polar orthorhombic (Pca21) ZrO2 with Y on 6.25% of the cation sites and compensating vacancies on 1.56% of the O sites, epitaxially strained to the (111) plane of the polar phase at +1% biaxial strain, in its own lowest-energy orientation, single Zr30Y2O63 SQS | r2SCAN+rVV10 | Q_Bader(Y), mean 2.24 e | Q_Bader(Zr), mean 2.69 e | Q_Bader(O), mean -1.35 e